DFT results

A Br atom (bonded to Ta; Br-Ta 2.48 Å; one of 4 alike) of intact adsorbed TaBr5 on low-cristobalite SiO₂ (101) facet terminated by single silanols at 4.9/nm² (adsorbed at a surface density of 0.61 × 10¹⁴ per cm²) was studied in HSE06 ΔSCF on r2SCAN+rVV10 geometries (remark: not checked against measurements), where its Br 3d5/2 core-level shift vs. the mean of the 5 Br atoms bonded to Ta in gas-phase TaBr₅ equals -1.30 eV.